DFT results

## Br₂Cl₂In₂Pb (C2/m)
rVV10 results
remark: without LO-TO splitting
highest optical phonon frequency at Γ: 192 cm^-1